a free-standing (101) film of 6 cation layers cut from tetragonal (P42/nmc) ZrO2, indexed on a 3.6 × 3.6 × 5.2 Å cell, bare, doped with 1 Be for Zr and 1 O vacancy per 45 Å² cell, dopants in the outermost cation layer
functional: r²SCAN+rVV10
remark: not checked against measurements
mean effective coordination number of Be: 3.0
mean bond length of Be: 1.564 Å
mean Bader charge of Be: 1.73 e
shortest distance from Be to O vacancy: 3.35 Å
mean change in the bond vectors far from the dopants: 0.03 Å